Calculated properties

At the r2SCAN level, the (101) facet of Co₂O(PO₄) in I4₁/amd (terminated by half a layer of Co over O) shows a tensile surface stress averaged over directions of -1.9 N/m. According to r²SCAN+rVV10, the (011) facet of C₂₈H₂₈Br₂Cd₂N₄O₁₀ in P1̄ (terminated by H over H and H) has a tensile surface stress averaged over directions of 0.0 N/m. At the r²SCAN+rVV10 level, the (010) facet of AgBSe₂ in C2/c (terminated by 2 Se over Ag) shows a tensile surface stress averaged over directions of 0.5 N/m. At the r2SCAN level, the (202̄1) facet of Y₂PtSi₃ in P6/mmm (terminated by PtSi₃ over 4 Y) shows a tensile surface stress averaged over directions of 1.1 N/m.